Simulation summary

r²SCAN predicts that orthorhombic MoOsB (molybdenum osmium boride) (space group Pnma) has a bulk modulus of 338 GPa. r²SCAN predicts that CsCl-type MnV (no spin) has a bulk modulus of 261 GPa. r²SCAN gives SrTe2 (space group I4/mcm) a bulk modulus of 35 GPa. Measurements on AgI (B4, P63mc) find a bulk modulus of 24 GPa (295 K). r2SCAN+rVV10 gives AgI (space group P63cm) a bulk modulus of 20 GPa. r²SCAN predicts that cubic Yb-Mg-Al compound Yb$_4$Mg$_3$Al (space group Im$\bar{3}$m) has a bulk modulus of 35 GPa. r²SCAN gives hexagonal LaIrPbH$_2$ (lanthanum iridium lead hydride) (space group P6$_3$/mmc) a bulk modulus of 95 GPa. r²SCAN gives rhombohedral ScCuGe (scandium copper germanide) (space group R3m) a bulk modulus of 109 GPa. r²SCAN gives monoclinic NaRbSi$_2$H$_6$ (space group Cm) a bulk modulus of 11 GPa.